Crystal  Space group  Case  Functional  Remark  Result
magnesium germanium arsenide  No. 122  point defect V<sub>As</sub>, in the growth limit that most favours this defect  r2SCAN with HSE06 band edges  -  formation energy with Fermi level in mid gap 2.12 eV
ZnBe<sub>3</sub>Se<sub>4</sub>  No. 215  point defect Ce<sub>Zn</sub>, in the growth limit that most favours this defect  r2SCAN with HSE06 band edges  -  formation energy with Fermi level in mid gap 3.35 eV
Ca<sub>2</sub>RhAl<sub>3</sub>(0001) surface  No. 194  outermost layer Rh, subsurface Ca and, on the other side, outermost layer Ca, subsurface 3 Al  DFT-r2SCAN  -  mean surface energy 1.34 J/m²; mean tensile surface stress averaged over directions 1.0 N/m
BWO  No. 41  -  DFT-r2SCAN  -  nearest neighbours (W–O) 1.79 Å; nearest neighbours (Bi–O) 2.18 Å
stillwellite-type BaBAsO<sub>5</sub>(11-20) surface  -  outermost layer half a plane of O, subsurface BaAs (out of BaBAs), 2 O and 2 B and, on the other side, outermost layer 2 O, subsurface 2 O, Ba<sub>2</sub>As<sub>2</sub>, 2 O, B (out of BaBAs), O, 2 O, half a plane of O and 2 B  DFT-r2SCAN  -  mean surface energy 0.62 J/m²; filled surface states above valence top 0.30 eV; mean tensile surface stress averaged over directions 0.9 N/m
Ca<sub>2</sub>Al<sub>2</sub>Sn<sub>2</sub>O<sub>9</sub>  No. 60  point defect Mg<sub>Al</sub>, in the growth limit that most favours this defect  r2SCAN with HSE06 band edges  -  formation energy with Fermi level in mid gap 1.43 eV
Sr<sub>9</sub>Cu<sub>2</sub>Zn<sub>4</sub>O<sub>14</sub>(20-1) surface  No. 12  outermost layer O, subsurface O and Sr, from the bulk band edges  DFT-r2SCAN  -  electron affinity 2.31 eV
LiGaBr4  P21/c  (001) surface, ending in Br over Br and Li, from the bulk band edges  DFT-HSE06  -  electron affinity 3.14 eV
CaGa2P2  P63/mmc  S on P's site, in the growth that favours it most  r2SCAN with HSE06 band edges  -  formation energy with Fermi level at valence band top (charge +1) 1.69 eV; formation energy with Fermi level at valence band top (charge 0) 2.26 eV; formation energy with Fermi level at valence band top (charge -1) 2.98 eV
baddeleyite-type hafnia  -  S<sub>O</sub>-V<sub>O</sub> pair  DFT-HSE06  S_O–v_O(+8) is lower with its parts further apart; S_O–v_O(+8) has rearranged away from the named sites; S_O–v_O(+8) may not be converged; the host may rearrange around S_O–v_O(+8); a level of S_O–v_O may be missing; shallow levels aren't counted  highest stable charge 8 e
Lu<sub>2</sub>Ti<sub>4</sub>O<sub>11</sub>  No. 15  point defect Ti<sub>Lu</sub>  r2SCAN with HSE06 band edges  further charges may be stable  emission width at 300 K (hole capture at charge 0) 0.63 eV
CsCu<sub>2</sub>Br<sub>3</sub>(110) surface  No. 63  outermost layer Br, subsurface Cs, from the bulk band edges  r2SCAN+rVV10  -  electron affinity 2.44 eV
skutterudite Co2Ge3S3  R-3  (01-12) surface, ending in S over Ge  DFT-r2SCAN  -  work function 4.81 eV
Pb<sub>2</sub>CdI<sub>6</sub>  No. 162  -  r2SCAN+rVV10  -  nearest neighbours (Cd–I) 3.02 Å; nearest neighbours (Pb–I) 3.22 Å
GdFe<sub>2</sub>Si<sub>2</sub>(101) surface  No. 139  outermost layer Gd, subsurface Fe  DFT-r2SCAN  -  work function 2.37 eV
SrPdPt  Imma  (101) surface, ending in half a plane of Pt over Sr  DFT-r2SCAN  -  work function 2.62 eV
Mn<sub>3</sub>Sn<sub>2</sub>  No. 62  -  DFT-r2SCAN  -  magnetisation 1.34 T; spin polarisation at Fermi level -51 %
marcasite-type osmium ditelluride  -  point defect Sb<sub>Te</sub>  DD-RSH-CAM  further charges may be stable  transition level above valence band (0/-1) 0.01 eV; transition level below conduction band (0/-1) 0.98 eV
Li<sub>2</sub>Pt(IO<sub>3</sub>)<sub>6</sub>  No. 143  -  DFT-r2SCAN  -  volume 14.6 Å³ per atom
RhSnS  No. 14  point defect V<sub>Sn</sub>, in the growth limit that most favours this defect  r2SCAN with HSE06 band edges  -  formation energy with Fermi level in mid gap 2.52 eV
1T-zirconium diselenide  No. 164  point defect Nb<sub>Zr</sub>  DFT-HSE06  -  transition level above valence band (+1/0) 0.41 eV; transition level below conduction band (+1/0) 0.55 eV; transition level above valence band (0/-1) 0.87 eV; transition level below conduction band (0/-1) 0.10 eV
cubic Y2O3  Ia-3  Sn on Y's site, site 8a at 0 0 0, in the growth that favours it most  r2SCAN with HSE06 band edges  -  formation energy with Fermi level at valence band top (charge +1) -2.57 eV; formation energy with Fermi level at valence band top (charge 0) 1.84 eV; formation energy with Fermi level at valence band top (charge -1) 5.45 eV; formation energy with Fermi level at valence band top (charge -2) 10.80 eV; formation energy with Fermi level at valence band top (charge -3) 16.26 eV
CoV<sub>2</sub>S<sub>4</sub>(100) surface  No. 12  outermost layer half a plane of Co, subsurface S  DFT-r2SCAN  -  work function 4.60 eV
Rb<sub>5</sub>GeP<sub>3</sub>(100) surface  No. 62  outermost layer Rb, subsurface Rb, from the bulk band edges  DFT-HSE06  The ionisation energy lies outside the usual range, so it may be wrong  ionization potential 1.80 eV